Ca-Au-Ga-Al compound CaAu2GaAl in P4/nmm, (100) facet, t_film = 8.6 Å by r2SCAN+SOC → workfunction 4.00 eV
Cs2Cd2OSe2 in C2/m, Br substituting for Se, 1 in 8 by r2SCAN+rVV10 → theoretical width of the largest electronic gap close to EF 1.880 eV, theoretical ε(lowest unoccupied) − ε(highest occupied) 0.000 eV
magnesium zinc nitride Mg2ZnN2 in C2/m, (100) facet, t_film = 18.5 Å by HISS → ionization potential 5.28 eV
potassium magnesium tin telluride K2MgSnTe4 in I-42m, (100) facet, t_film = 8.6 Å by DFT-PBEsol → ionization potential 5.57 eV
8H-CSi in P63mc, Ir_Si defect (site 3 of 4), 12.5% Ir doping by DFT-r2SCAN (remark: doubtful) → net magnetic moment of the simulation cell (spin only) 0.100 μ_B, highest spin moment of any atom 0.081 μ_B
nickel silicide NiSi2 in Fm-3m, Mg_Ni defect, 1/16 substitution by rVV10 → ΔE_sub 3.14 eV
silver manganese chromium sulfide Ag2MnCr2S6 in C2/m, (010) facet, t_film = 5.1 Å by PBEsol+SOC (remark: doubtful: it includes the strain energy of another functional's geometry) → surface energy γ 0.70 J/m^2
tungsten osmium sulfide W3OsS4 in P-1 by DFT (LDA) (remark: doubtful: it includes the strain energy of another functional's geometry) → enthalpy of formation -0.35 eV/atom